First-principles data

We ran r2SCAN on Hf2Pd3In [Cmmm] and found that its CIELAB lightness L* is 72, its CIELAB a* is 7, its CIELAB b* is 9 and its chroma C* is 11.
When YNb6Sn6 [Immm] is calculated with r2SCAN, the CIELAB lightness L* is 75, the CIELAB a* is 1, the CIELAB b* is 4 and the chroma C* is 4.
We ran r2SCAN on Ta13Mo3 [Amm2] and found that its CIELAB lightness L* is 76, its CIELAB a* is 1, its CIELAB b* is 0.00 and its chroma C* is 1.
When Ti6CuP2 [P-62m] is calculated with r2SCAN, the CIELAB lightness L* is 78, the CIELAB a* is 2, the CIELAB b* is 2 and the chroma C* is 3.
When Sc3Pd12Sn [P4/mmm] is calculated with r2SCAN, the CIELAB lightness L* is 81, the CIELAB a* is -2, the CIELAB b* is -7 and the chroma C* is 8.
We ran r2SCAN on Sc4CuC2S [P-6m2] and found that its CIELAB lightness L* is 74, its CIELAB a* is -3, its CIELAB b* is -3 and its chroma C* is 4.
When Ba3Ag3In8 [Immm] is calculated with r2SCAN, the CIELAB lightness L* is 81, the CIELAB a* is 3, the CIELAB b* is -5 and the chroma C* is 6.
When Ru6AlSi5 [Immm] is calculated with r2SCAN, the CIELAB lightness L* is 68, the CIELAB a* is -1, the CIELAB b* is -3 and the chroma C* is 3.
We ran r2SCAN on La2Cu3AlGe4 [P-4m2] and found that its CIELAB lightness L* is 78, its CIELAB a* is 0.00, its CIELAB b* is 1 and its chroma C* is 1.
When Rh2CuAl3 [Cmmm] is calculated with r2SCAN, the CIELAB lightness L* is 74, the CIELAB a* is 2, the CIELAB b* is 12 and the chroma C* is 13.
We ran r2SCAN on FePdAu [Cmcm] and found that its CIELAB lightness L* is 79, its CIELAB a* is 0.00, its CIELAB b* is 0.00 and its chroma C* is 1.
We ran r2SCAN on LaTiSn3 [P63/mmc] and found that its CIELAB lightness L* is 81, its CIELAB a* is -2, its CIELAB b* is 4 and its chroma C* is 5.